Computed values

first intermediate in the aqueous cleavage of the Si-N bond of Si(NH2)3-NHSiH3 (a cluster model of silicon nitride) by two HF, 3 further explicit waters, etchant at 1 mol/L, its parts already together, associative path; at this point: adduct; ωB97M-V/SMD//B3LYP-D4; Si-N Wiberg bond order (bond to the leaving group) 0.74; intrinsic atomic orbital charge on the central Si 1.77 e; intrinsic atomic orbital charge on the leaving N -1.18 e; Si-F Wiberg bond order (new bond) 0.47
third transition state in the aqueous cleavage of the Si-N bond of Si(NHSiH3)(NH2)2-NHSiH3 (a cluster model of silicon nitride) by F⁻, 3 further explicit waters, etchant at 1 mol/L, associative path; at this point: Si-N breaks; ωB97M-V/SMD//B3LYP-D4; Si-N Wiberg bond order (bond to the leaving group) 0.17; intrinsic atomic orbital charge on the central Si 1.80 e; intrinsic atomic orbital charge on the leaving N -1.00 e
first intermediate in the aqueous cleavage of the Si-N bond of Si(OH)3-NH2 (a cluster model of silicon nitride) by water (helped by NH4⁺), 3 further explicit waters, etchant at 1 mol/L, associative path; at this point: adduct; ωB97M-V/SMD//B3LYP-D4; Si-N Wiberg bond order (bond to the leaving group) 0.45; intrinsic atomic orbital charge on the central Si 1.87 e; intrinsic atomic orbital charge on the leaving N -0.77 e
intermediate in the aqueous cleavage of the Si-N bond of Si(OH)3-NHSiH3 (a cluster model of silicon nitride) by HF, 3 further explicit waters, etchant at 1 mol/L, associative path; at this point: adduct; ωB97M-V/SMD//B3LYP-D4; Si-N Wiberg bond order (bond to the leaving group) 0.42; intrinsic atomic orbital charge on the central Si 1.91 e; intrinsic atomic orbital charge on the leaving N -0.94 e; Si-F Wiberg bond order (new bond) 0.52